DFT results

At the DFT (r2SCAN) level, AsB (F4̄3m) (under (111)[1̄1̄2] shear, all other stress components relaxed) shows a distance between the B-As neighbours that the load stretches most (at 17.5% shear strain) of 2.123 Å, a distance between the B-As neighbours that the load stretches most (at 21% shear strain) of 2.151 Å, a distance between the B-As neighbours that the load stretches most (at 24.5% shear strain) of 2.194 Å, a distance between the B-As neighbours that the load stretches most (at 25.8% shear strain) of 2.219 Å, a distance between the B-As neighbours that the load stretches most (at 28% shear strain) of 2.263 Å and a distance between the B-As neighbours that the load stretches most (at 31.5% shear strain) of 2.395 Å.